With HSE, we obtain for RbLa<sub>2</sub>CuW<sub>4</sub>O<sub>16</sub> (space group P1, #1) a calculated band gap of 3.23 eV.